Computed values

Calculations on Sn$_{3}$CsBr$_{7}$ (#12) with r²SCAN+rVV10 yield a shortest Sn–Br distance of 2.95 Å and a shortest Cs–Br distance of 3.51 Å. With r2SCAN, we obtain for TaZr$_{2}$Y$_{3}$N$_{6}$ (#12) an elastic stiffness C46 of 21.7 GPa. With r²SCAN+rVV10, we obtain for RbTlBeBr4 (P21/m) a shortest Be–Br distance of 2.18 Å, a shortest Rb–Br distance of 3.32 Å and a shortest Tl–Br distance of 3.33 Å. With r2SCAN, we obtain for BiPd$_{3}$Sb (#12) an absorption cross section per unit volume of a small sphere in water from 400 to 700 nm of 20 μm²/μm³ and an absorption cross section per unit volume of a small sphere in water from 700 to 1350 nm of 4.5 μm²/μm³. Calculations on MnAgCl$_{3}$ (#148) with r²SCAN+U yield a mean Bader charge on silver atoms of 0.64 e, a mean Bader charge on manganese atoms of 1.46 e and a mean Bader charge on chlorine atoms of -0.70 e. With HSE06, we obtain for RbTl4Br5 (Immm) a computed lowest direct bandgap of 3.16 eV, a computed fundamental gap including spin–orbit effects of 2.89 eV and a computed spin-orbit-corrected direct band-gap energy of 2.89 eV. Calculations on Pt$_{2}$Ir$_{2}$La$_{5}$ (#64) with r2SCAN yield a N(E$_{F}$) of 0.52 per eV per atom. With r²SCAN+U, we obtain for CoAgPO$_{4}$ (#2) a maximum spin moment within an atomic sphere of 2.61 μ_B.